Simulation summary

GFN1-xTB (tight binding) predicts that CuAu-type In0.5Ga0.5P has a ΔH_mix relative to InP (F-43m) and GaP (F-43m) of -126.9 meV per atom.